Simulation summary

the reaction TiCpCl3* → TiCpCl2* + Cl* on Si-terminated C54-TiSi2(111) precovered with 17.6 Ti per nm² (in-plane cell area 1.36 nm²) was studied in RPBE//rev-vdW-DF2 (remark: it binds differently on the clean surface), where its energy of the transition state less that on the clean surface, both relative to the gas equals -3.87 eV.
Si2H6 adsorbed on Ru/Si-terminated CsCl-type RuSi(110) precovered with 3.1 PF3 per nm² (in-plane cell area 0.97 nm²) was studied in rev-vdW-DF2 (remark: an adsorbate has partly split; it may split as it lands), where its shortest bond from adsorbate Si to surface Ru equals 2.41 Å, its shortest bond from adsorbate Si to surface Si equals 2.83 Å, its shortest bond from adsorbate H to surface Ru equals 1.73 Å, its longest Si-H bond length within the adsorbate equals 1.68 Å and its Si-Si bond length within the adsorbate equals 2.82 Å.
An ordered monolayer of the carboxylic acid C3H6O2 (R-COOH → RCOO* + ½ H2, R = ethyl) on bare Al(111) substrate (packing density 4.84 molecules/nm², 1 per supercell) was studied in rev-vdW-DF2 (remark: this kind of calculation missed its lab check; such changes were mostly too negative; a thicker slab binds a little more weakly), where its change in work function on coating equals -1.74 eV.
A Zn atom (bonded to 4 O; 2.98 Å from the defect) at interstitial H (charge -1; as H on metal; nearest metals Ga at 1.6 Å, Zn at 2.1 Å, Ga at 2.9 Å, Zn at 3.0 Å and Zn at 3.3 Å) in amorphous Ga-Zn-O with Ga:Zn = 1:1 was studied in r2SCAN (remark: such values missed their lab check; a learned potential made the glass; usually not the lowest form at this charge), where its quadrupole coupling C_Q of ⁶⁷Zn equals 16.5 MHz and its field-gradient asymmetry η equals 0.11.
polar orthorhombic (Pca21) Hf0.5Zr0.5O2 with Sc on 12.5% of the cation sites and Mo on 6.25% of the cation sites (stress-free, one quasi-random Hf13Zr13Sc4Mo2O64 cell) was studied in PBEsol (remark: not checked against measurements), where its mean optical permittivity equals 5.56.
Within r2SCAN+rVV10 on rev-vdW-DF2 geometries, an ordered monolayer of the alcohol C12H26O (R-OH → RO* + ½ H2, R = dodecyl) on bare Au(111) substrate (remark: this kind of calculation missed its lab check; without the herringbone reconstruction) is found to have a packing density with the lowest energy per molecule (out of 3.92, 4.58 and 5.49) of 4.58 molecules/nm².
The reaction Zn-O + CH3OH → Zn-OCH3 + H-O of one molecule with one Zn-O bond in InGaZnO4 with an amorphous structure (at one 1.97 Å bond of the attacked ZnO4 unit, selected for low transition-state energy, the leaving O bound to 2 Zn and 2 In at 84°, 113° and 166° from the bond) was studied in PBE0-D3(BJ) on r2SCAN+rVV10 geometries (remark: a learned potential made the glass; the highest of 2 saddles; a higher saddle may lie on the way), where its calculated gap of the cell at Γ (at the transition state) equals 3.35 eV.
gaseous In(EtCp)Me2 (name: (ethylcyclopentadienyl)dimethylindium) was studied in binary-encounter-Bethe (BEB) theory on G0W0 levels//ωB97X-D3(BJ) (remark: not checked against measurements), where its total electron-impact ionization cross section at 50 eV equals 28.6 Å², its total electron-impact ionization cross section at 70 eV equals 29.9 Å², its total electron-impact ionization cross section at 100 eV equals 28.8 Å², its total electron-impact ionization cross section at 200 eV equals 22.7 Å², its total electron-impact ionization cross section at 500 eV equals 13.4 Å² and its total electron-impact ionization cross section at 1000 eV equals 8.12 Å².
Within HSE06-D3(BJ)//r2SCAN+rVV10 with a ωB97M-V cluster correction, the etch step (*N)2(*NH)Hf(NH2) + HF(g) + H2O(g) → (*N)2(*NH)HfF + H2O(g) + NH3(g) (HF replacing NH2, with H2O as the proton's relay; Hf in place of the reacting Si atom; the site also has a dative bond to *NH) on (0001)-oriented β-Si3N4 covered by NH2 and NH species at respective areal densities of 6.0 and 6.0 per nm² (simulation cell of 1.50 nm²) (remark: r2SCAN+rVV10 missed its lab check on barriers; a barrierless path may exist; a higher saddle may lie on the way; the saddle covers only a later part of the step; the saddle may be that of another motion) is found to have an activation barrier (from the start of the path) of 0.38 eV, a transition-state energy (relative to the separated reactants) of -2.03 eV and an overall barrier (largest rise from any state to a later one, desorption included) of 1.08 eV.
An Al atom (bonded to 3 O at 1.82 to 1.90 Å and 2 Al at 2.66 to 2.83 Å; 1.2 Å from the defect's centre; 3.7 Å into the amorphous Al2O3 from the interface) at an O vacancy (charge 0; 2.8 Å into the amorphous Al2O3 from the interface) in a stack of Al2O3 on As-terminated In0.5Ga0.5As(001) was studied in PBEsol ΔSCF on HSE06 geometries (remark: atoms' shifts narrowly missed their lab check; one small model of the interface; the alloy is an ordered stand-in; a final state kept from drawing electrons into an empty level; the frozen core made Al's shifts 12% off in test molecules; not converged with the cell's size), where its core-level Al 2p binding-energy shift (relative to the mean line inside the amorphous Al2O3 without the defect) equals -0.49 eV and its initial-state part of the Al 2p shift (relative to the mean line inside the amorphous Al2O3 without the defect) equals 0.27 eV.
Within r2SCAN, a Zn atom (bonded to 4 O; 3.35 Å from the defect) (the lower in shift of 2 such) at an O vacancy (charge 0; the missing O was bonded to 2 In and 2 Zn; nearest metals In at 1.7 Å, Zn at 1.9 Å, Zn at 2.1 Å, In at 2.9 Å and Zn at 3.2 Å) in amorphous In-Zn-O with In:Zn = 1:5 (remark: not checked against measurements; a learned potential made the glass; it may ionize in a larger cell; with the core hole its sign may differ) is found to have an initial-state Zn 1s binding-energy shift (relative to its element's mean in the defect-free film) of -0.23 eV and an initial-state Zn 1s binding-energy shift (relative to the same atom without the defect) of -0.12 eV.
Within optB88-vdW//rev-vdW-DF2, SiHCl3 adsorbed on Si-terminated MnP-type RhSi(011) (axes b < a < c) precovered with 3.8 CH2CHCH2 per nm² (in-plane cell area 1.58 nm²) (remark: the same calculation in rev-vdW-DF2 missed its lab check on clean surfaces; the layer has a lower arrangement that the search missed; it binds differently on the clean surface) is found to have a change in adsorption energy from the clean surface (positive if weaker) of -0.10 eV.
An O atom (bonded to 2 Ga and 1 Zn at 1.83 to 1.99 Å) in a-In–Ga–Zn–O with cation ratio In:Ga:Zn = 1:4:1 (quenched structure 8, no defects) was studied in LAK on r2SCAN geometries (remark: such values missed their lab check; a learned potential made the glass), where its quadrupole coupling C_Q of ¹⁷O equals 4.45 MHz.
Within RPBE at r2SCAN's lattice, a pair made of a W dopant on a Hf site and a C dopant on an O site in ordered Hf0.5Zr0.5O2 (Pc) (orthorhombic (polar), (001) planes occupied alternately by Hf and Zr, defect charge -1, O site with CN = 3, C1 local symmetry) is found to have a bond length C-W (at the defect) of 1.814 Å.
Within RPBE//rev-vdW-DF2, the reaction AlH2(Me-amd)* → AlH2* + Me-amd* on Cu(111) (Me-amd: N,N'-dimethylacetamidinate) (remark: DFT didn't follow the whole path; the reactant is unbound in this method, so this means little) is found to have an activation barrier from the adsorbed reactant of 0.61 eV.
The band of the Si-O stretch of OH bonded to Hf and Si (mixed with the bend of OH bonded to Si; motion of the slab's own bonds; one mode per cell) at the reacting site after the step O-HfCl3* + Me2NNH2 → O-HfCl2(NHNMe2)* + HCl (earlier: HfCl4 binds at O-H and loses Cl as HCl) on α-cristobalite SiO2(101) with 4.9 single silanols per nm² (1.6 nm² cell) was studied in PBEsol (remark: the product may have lower forms), where its mean length of the stretching bonds equals 1.672 Å.